* Ag5Al (space group Cm): PBEsol density of states N(E) averaged over approximately E_F ± 0.4 eV 0.255 states/eV per atom
* YNiSi (space group I4_1md), substitutional Cu on the Ni site, 1-in-10 replacement: LDA (remark: doubtful: it includes the strain energy of another functional's geometry) substitution energy E_sub 0.36 eV
* Fe2Ga2S5 (space group P-3m1): HSE06 (remark: not the ground state) theoretical VBM–CBM gap 1.57 eV
* Na6AsBi (space group P-6m2), (11-20) slab, 5.2-Å-thick slab: PBEsol conduction band minimum below the vacuum level 2.59 eV
* CsH2I (space group Pmmn), substitutional Cl on the I site, 1-in-8 replacement: HSE06 (remark: doubtful: it includes the strain energy of another functional's geometry) substitution energy E_sub -0.59 eV
* MgLa2Y (space group C2/m): r²SCAN density of states N(E) averaged over approximately E_F ± 0.4 eV 1.183 states/eV per atom
* Cs2Tl3Cl5 (space group C2/m), (100) slab, 13.3-Å-thick slab: HSE06 mean nearest-neighbour (NN) spacing 3.120 Å, slab thickness between the outermost nuclei 12.04 Å, shortest nearest-neighbor distance 2.929 Å
* La5Cu2Bi (space group I4/mcm), Y substituting for La (12-fold site), 1 in 20: HSE06 (remark: doubtful: the cells may differ in a second way, such as a distortion that only some of them made, so their differences needn't come from the stated change) density of states N(E) averaged over approximately E_F ± 0.4 eV 0.839 states/eV per atom